Computed values

| Compound | Symmetry | Theory | Heat of formation [eV/atom] |
|---|---|---|---|
| Lu4SnN2S | P-6m2, #187 | vdW-DF2 | -1.46 |